r2SCAN+rVV10 gives TlSbSiSe4 (P21/m) a number of electrons in occupied 6s states per Tl atom of 1.9, a thallium 6s band centre (filled states only, valence band top at zero) of -4.38 eV, a number of electrons in occupied 6p states per Tl atom of 0.9, a number of electrons in occupied 5s states per Sb atom of 1.9, an antimony 5s band centre (filled states only, valence band top at zero) of -8.07 eV and a number of electrons in occupied 5p states per Sb atom of 2.4.
r2SCAN+rVV10 gives C<sub>4</sub>H<sub>5</sub>N<sub>3</sub>O<sub>5</sub> (Cmc2<sub>1</sub>) a nearest-neighbour H–O distance of 0.97 Å, a nearest-neighbour H–N distance of 1.03 Å, a nearest-neighbour C–O distance of 1.22 Å and a nearest-neighbour C–N distance of 1.30 Å.
r2SCAN gives YNbB4 (P6/mmm) a zz component of the Y electric-field-gradient tensor in its principal axis system of -0.87 ×10²¹ V/m², an Y quadrupolar asymmetry parameter η<sub>Q</sub> of 0.00, a zz component of the Nb electric-field-gradient tensor in its principal axis system of 1.91 ×10²¹ V/m², a Nb quadrupolar asymmetry parameter η<sub>Q</sub> of 0.00, a magnitude of e²qQ/h at the Nb site of 14.8 MHz and a highest Nb NQR frequency of 2.46 MHz.
r2SCAN predicts that CaMgAu<sub>4</sub>Zn<sub>2</sub> (R-3m) has a calculated band gap including spin-orbit coupling of 0.00 eV.
r2SCAN+rVV10 predicts that Rb2NbI2Cl4 (Fmmm) has a chlorine 3p band centre (filled states only, valence band top at zero) of -3.74 eV.
HSE06 predicts that (NH4)2SrFe(CN)6·2H2O (No. 15) has a calculated band gap of 5.9 eV.
r2SCAN+rVV10 gives K<sub>2</sub>NaSnAs<sub>2</sub> (Ibam) an intraband plasma frequency of 2.11 eV, a square root of the mean-square Fermi velocity of 4.48 ×10⁵ m/s, a ρλ of 50.4 ×10⁻¹⁶ Ω m², a ħω_p,min of 0.90 eV, a max. plasma freq. of 2.97 eV and a best-axis ρλ of 26.1 ×10⁻¹⁶ Ω m².
r2SCAN+rVV10 gives C<sub>3</sub>H<sub>3</sub>BrN<sub>2</sub> (P2<sub>1</sub>/c) a hole effective mass along a of 4.1 m0.
r2SCAN predicts that Sc<sub>3</sub>Zr<sub>3</sub>MnTe<sub>2</sub> (P-62m) has an average Bader volume per Sc atom of 13.6 Å3, an average Bader volume per Zr atom of 21.0 Å3, an average Bader volume per Mn atom of 26.5 Å3 and an average Bader volume per Te atom of 35.2 Å3.
r2SCAN predicts that Pr<sub>2</sub>SmN<sub>3</sub> (P-3m1) has a formation energy of -1.6 eV per atom.
r2SCAN predicts that AcPdScSe<sub>3</sub> (P2<sub>1</sub>/m) has a mean atomic volume of 24 Å^3/atom.
r2SCAN predicts that Li<sub>3</sub>Y<sub>2</sub>NpS<sub>6</sub> (C2/m) has a mean atomic volume of 21 Å^3/atom.
r2SCAN predicts that Nb6MnIn (Pm-3) has a d(log moment)/d(log volume) of 1.66 and a bulk modulus of elasticity of 157 GPa.
r2SCAN gives Ca3Y (P4/nmm) a d(log moment)/d(log volume) of 0.75 and a bulk modulus of elasticity of 21.4 GPa.
r2SCAN gives Y<sub>2</sub>Sc<sub>3</sub>Si<sub>4</sub> (P2<sub>1</sub>/c) a formation energy of -0.9 eV per atom.
r2SCAN gives Pb<sub>2</sub>EuSbO<sub>6</sub> (R-3) a formation energy of -1.9 eV per atom.